Calculated properties

Au on Ga's site in CuAu-I ordered InGaAs2 in P-4m2 (an ordered alloy, in its lowest form at each charge) was studied in DFT-r2SCAN (remark: not checked against measurements), where its minimum eigenvalue of the elastic dipole tensor P(q = -1), electron chemical potential at the VBM (positive for a defect that expands the host) equals -0.3 eV, its second-largest principal value of the elastic dipole tensor Pij at q = -1 with the Fermi level at the valence band edge (positive sign for expansion) equals 2.4 eV and its highest elastic dipole principal value for the defect with charge -1, Fermi level at the top of the valence band (expansion positive) equals 2.4 eV.

Within DFT-PBEsol, interstitial W in ZrSiO4 in I41/amd (in the lowest form on its migration path) (remark: the supercell may bias an open shell's anisotropy; not checked against measurements) is found to have a minimum eigenvalue of the elastic dipole tensor P(q = +2), electron chemical potential at the VBM (positive for a defect that expands the host) of 12.5 eV, a second-largest principal value of the elastic dipole tensor Pij at q = +2 with the Fermi level at the valence band edge (positive sign for expansion) of 13.4 eV and a highest elastic dipole principal value for the defect with charge +2, Fermi level at the top of the valence band (expansion positive) of 24.9 eV.

Ge at the Al position adjacent to F at the O position in sapphire (alumina) (in its lowest form at each charge) was studied in DFT-r2SCAN (remark: not checked against measurements), where its P_min (q = 0), lowest principal value of the elastic dipole tensor Pij (P > 0 for expansion) equals 13.5 eV, its median of the three elastic dipole tensor eigenvalues for the defect with charge 0 (positive when the crystal tends to expand) equals 19.7 eV and its elastic dipole tensor, max. principal value (q = 0, > 0 for expansion) equals 22.8 eV.

Ta at the Zr position adjacent to Mg at the Zr position in monoclinic zirconia (in its lowest form at each charge) was studied in DFT-r2SCAN (remark: the supercell may bias an open shell's anisotropy; not checked against measurements), where its minimum eigenvalue of the elastic dipole tensor P(q = -2), electron chemical potential at the VBM (positive for a defect that expands the host) equals -8.5 eV, its second-largest principal value of the elastic dipole tensor Pij at q = -2 with the Fermi level at the valence band edge (positive sign for expansion) equals -4.1 eV and its highest elastic dipole principal value for the defect with charge -2, Fermi level at the top of the valence band (expansion positive) equals 3.0 eV.

Within DFT-HSE06, a Si vacancy defect adjacent to S at the Si position in β-silicon carbide (in the lowest form on its migration path) (remark: not checked against measurements) is found to have a minimum eigenvalue of the elastic dipole tensor P(q = +1), electron chemical potential at the VBM (positive for a defect that expands the host) of -34.7 eV, a second-largest principal value of the elastic dipole tensor Pij at q = +1 with the Fermi level at the valence band edge (positive sign for expansion) of -7.3 eV and a highest elastic dipole principal value for the defect with charge +1, Fermi level at the top of the valence band (expansion positive) of 1.0 eV.

Within DFT-HSE06, N on O's site next to S on O's site in alpha-quartz SiO2 in P3221 (in its lowest form at each charge) (remark: the supercell may bias an open shell's anisotropy; not checked against measurements) is found to have a P_min (q = 0), lowest principal value of the elastic dipole tensor Pij (P > 0 for expansion) of 0.7 eV, a median of the three elastic dipole tensor eigenvalues for the defect with charge 0 (positive when the crystal tends to expand) of 3.0 eV and an elastic dipole tensor, max. principal value (q = 0, > 0 for expansion) of 8.0 eV.

Within DFT-r2SCAN, Y at the Hf position adjacent to Sn at the Hf position in monoclinic hafnium oxide (in its lowest form at each charge) (remark: not checked against measurements) is found to have a minimum eigenvalue of the elastic dipole tensor P(q = -1), electron chemical potential at the VBM (positive for a defect that expands the host) of 6.2 eV, a second-largest principal value of the elastic dipole tensor Pij at q = -1 with the Fermi level at the valence band edge (positive sign for expansion) of 8.8 eV and a highest elastic dipole principal value for the defect with charge -1, Fermi level at the top of the valence band (expansion positive) of 17.1 eV.

N at the O position adjacent to Cu at the Zn position in B4 zinc oxide (in its lowest form at each charge) was studied in DD-r2SCAN (remark: not checked against measurements), where its minimum eigenvalue of the elastic dipole tensor P(q = -1), electron chemical potential at the VBM (positive for a defect that expands the host) equals -0.3 eV, its second-largest principal value of the elastic dipole tensor Pij at q = -1 with the Fermi level at the valence band edge (positive sign for expansion) equals 0.8 eV and its highest elastic dipole principal value for the defect with charge -1, Fermi level at the top of the valence band (expansion positive) equals 0.8 eV.

Within DFT-HSE06, Cl at the O position adjacent to Cl at the O position in cuprite (cuprous oxide) (in its lowest form at each charge) (remark: not checked against measurements) is found to have a P_min (q = 0), lowest principal value of the elastic dipole tensor Pij (P > 0 for expansion) of -5.6 eV, a median of the three elastic dipole tensor eigenvalues for the defect with charge 0 (positive when the crystal tends to expand) of -1.2 eV and an elastic dipole tensor, max. principal value (q = 0, > 0 for expansion) of 2.2 eV.

Within HSEsol, Si at the Ge position adjacent to Ga at the Ge position in rutile germanium dioxide (in its lowest form at each charge) (remark: not checked against measurements) is found to have a minimum eigenvalue of the elastic dipole tensor P(q = -1), electron chemical potential at the VBM (positive for a defect that expands the host) of -4.5 eV, a second-largest principal value of the elastic dipole tensor Pij at q = -1 with the Fermi level at the valence band edge (positive sign for expansion) of -4.0 eV and a highest elastic dipole principal value for the defect with charge -1, Fermi level at the top of the valence band (expansion positive) of -0.1 eV.

Within DFT-r2SCAN, an O vacancy defect adjacent to Si on the Hf site in zircon-type hafnium silicate (in its lowest form at each charge) (remark: not checked against measurements) is found to have a minimum eigenvalue of the elastic dipole tensor P(q = +2), electron chemical potential at the VBM (positive for a defect that expands the host) of -30.6 eV, a second-largest principal value of the elastic dipole tensor Pij at q = +2 with the Fermi level at the valence band edge (positive sign for expansion) of -9.3 eV and a highest elastic dipole principal value for the defect with charge +2, Fermi level at the top of the valence band (expansion positive) of -0.4 eV.

Within DFT-HSE06, O on the N site adjacent to N on the O site in sinoite (disilicon dinitride oxide) (in its lowest form at each charge) (remark: not checked against measurements) is found to have a P_min (q = 0), lowest principal value of the elastic dipole tensor Pij (P > 0 for expansion) of -3.1 eV, a median of the three elastic dipole tensor eigenvalues for the defect with charge 0 (positive when the crystal tends to expand) of -2.4 eV and an elastic dipole tensor, max. principal value (q = 0, > 0 for expansion) of 5.9 eV.

A Ga vacancy defect adjacent to N at the As position in cubic gallium arsenide (in its lowest form at each charge) was studied in DD-r2SCAN, where its minimum eigenvalue of the elastic dipole tensor P(q = -2), electron chemical potential at the VBM (positive for a defect that expands the host) equals -20.7 eV, its second-largest principal value of the elastic dipole tensor Pij at q = -2 with the Fermi level at the valence band edge (positive sign for expansion) equals -15.6 eV and its highest elastic dipole principal value for the defect with charge -2, Fermi level at the top of the valence band (expansion positive) equals -6.8 eV.

Cr at the Ga position in zinc-blende gallium phosphide in F4̄3m (in its lowest form at each charge) was studied in DFT-r2SCAN (remark: not checked against measurements), where its minimum eigenvalue of the elastic dipole tensor P(q = -1), electron chemical potential at the VBM (positive for a defect that expands the host) equals -2.6 eV, its second-largest principal value of the elastic dipole tensor Pij at q = -1 with the Fermi level at the valence band edge (positive sign for expansion) equals 2.6 eV and its highest elastic dipole principal value for the defect with charge -1, Fermi level at the top of the valence band (expansion positive) equals 2.6 eV.

Within DD-r2SCAN, a B vacancy defect adjacent to Si at the As position in zinc-blende boron arsenide (in its lowest form at each charge) (remark: not checked against measurements) is found to have a minimum eigenvalue of the elastic dipole tensor P(q = -2), electron chemical potential at the VBM (positive for a defect that expands the host) of -16.9 eV, a second-largest principal value of the elastic dipole tensor Pij at q = -2 with the Fermi level at the valence band edge (positive sign for expansion) of 2.6 eV and a highest elastic dipole principal value for the defect with charge -2, Fermi level at the top of the valence band (expansion positive) of 2.6 eV.

Li at the Al position adjacent to Ge at the Al position in wurtzite aluminum nitride in P6₃mc (in its lowest form at each charge) was studied in DFT-HSE06 (remark: the spin is unsure; not checked against measurements), where its minimum eigenvalue of the elastic dipole tensor P(q = +1), electron chemical potential at the VBM (positive for a defect that expands the host) equals 1.9 eV, its second-largest principal value of the elastic dipole tensor Pij at q = +1 with the Fermi level at the valence band edge (positive sign for expansion) equals 5.5 eV and its highest elastic dipole principal value for the defect with charge +1, Fermi level at the top of the valence band (expansion positive) equals 10.9 eV.

Within DFT-r2SCAN, Si on Sb's site next to a vacancy of Sb in zinc-blende GaSb in F-43m (in its lowest form at each charge) (remark: not checked against measurements) is found to have a minimum eigenvalue of the elastic dipole tensor P(q = +2), electron chemical potential at the VBM (positive for a defect that expands the host) of 4.2 eV, a second-largest principal value of the elastic dipole tensor Pij at q = +2 with the Fermi level at the valence band edge (positive sign for expansion) of 4.2 eV and a highest elastic dipole principal value for the defect with charge +2, Fermi level at the top of the valence band (expansion positive) of 5.0 eV.

Within DD-r2SCAN, Re at the Mg position in magnesium oxide in Fm3̄m (in its lowest form at each charge) (remark: the supercell may bias an open shell's anisotropy; not checked against measurements) is found to have a minimum eigenvalue of the elastic dipole tensor P(q = +1), electron chemical potential at the VBM (positive for a defect that expands the host) of 3.1 eV, a second-largest principal value of the elastic dipole tensor Pij at q = +1 with the Fermi level at the valence band edge (positive sign for expansion) of 5.0 eV and a highest elastic dipole principal value for the defect with charge +1, Fermi level at the top of the valence band (expansion positive) of 5.0 eV.

Within DFT-r2SCAN, Zr on B's site next to a vacancy of B in BN in F-43m (in the lowest form on its migration path) (remark: not checked against measurements) is found to have a minimum eigenvalue of the elastic dipole tensor P(q = -2), electron chemical potential at the VBM (positive for a defect that expands the host) of 15.6 eV, a second-largest principal value of the elastic dipole tensor Pij at q = -2 with the Fermi level at the valence band edge (positive sign for expansion) of 47.5 eV and a highest elastic dipole principal value for the defect with charge -2, Fermi level at the top of the valence band (expansion positive) of 60.0 eV.

Interstitial Cr in wurtzite BeO in P63mc (in the lowest form on its migration path) was studied in DFT-PBEsol (remark: a rival form or path lies close; the supercell may bias an open shell's anisotropy; not checked against measurements), where its minimum eigenvalue of the elastic dipole tensor P(q = +3), electron chemical potential at the VBM (positive for a defect that expands the host) equals 17.2 eV, its second-largest principal value of the elastic dipole tensor Pij at q = +3 with the Fermi level at the valence band edge (positive sign for expansion) equals 17.2 eV and its highest elastic dipole principal value for the defect with charge +3, Fermi level at the top of the valence band (expansion positive) equals 42.2 eV.

Ga on Si's site next to a vacancy of Si in diamond cubic Si in Fd-3m (in its lowest form at each charge) was studied in DFT-HSE06, where its P_min (q = 0), lowest principal value of the elastic dipole tensor Pij (P > 0 for expansion) equals -12.5 eV, its median of the three elastic dipole tensor eigenvalues for the defect with charge 0 (positive when the crystal tends to expand) equals -4.6 eV and its elastic dipole tensor, max. principal value (q = 0, > 0 for expansion) equals 2.1 eV.

A substitutional Sn dopant adjacent to a substitutional S dopant in diamond-cubic germanium in Fd3̄m (in its lowest form at each charge) was studied in DFT-HSE06, where its minimum eigenvalue of the elastic dipole tensor P(q = +2), electron chemical potential at the VBM (positive for a defect that expands the host) equals 5.6 eV, its second-largest principal value of the elastic dipole tensor Pij at q = +2 with the Fermi level at the valence band edge (positive sign for expansion) equals 6.5 eV and its highest elastic dipole principal value for the defect with charge +2, Fermi level at the top of the valence band (expansion positive) equals 6.5 eV.

Interstitial B in zinc-blende CdTe in F-43m (in the lowest form on its migration path) was studied in DFT-r2SCAN (remark: not checked against measurements), where its minimum eigenvalue of the elastic dipole tensor P(q = +3), electron chemical potential at the VBM (positive for a defect that expands the host) equals 15.1 eV, its second-largest principal value of the elastic dipole tensor Pij at q = +3 with the Fermi level at the valence band edge (positive sign for expansion) equals 15.1 eV and its highest elastic dipole principal value for the defect with charge +3, Fermi level at the top of the valence band (expansion positive) equals 16.9 eV.

Ta at the Hf position adjacent to C at the O position in HZO in Pc (an ordered alloy, in its lowest form at each charge) was studied in DD-r2SCAN (remark: not checked against measurements), where its minimum eigenvalue of the elastic dipole tensor P(q = -1), electron chemical potential at the VBM (positive for a defect that expands the host) equals 0.7 eV, its second-largest principal value of the elastic dipole tensor Pij at q = -1 with the Fermi level at the valence band edge (positive sign for expansion) equals 5.8 eV and its highest elastic dipole principal value for the defect with charge -1, Fermi level at the top of the valence band (expansion positive) equals 7.3 eV.